Task: estimate the r2SCAN+U+rVV10 result for Fe2ScCl8 [Cm].
Answer: E_form -1.49 eV per atom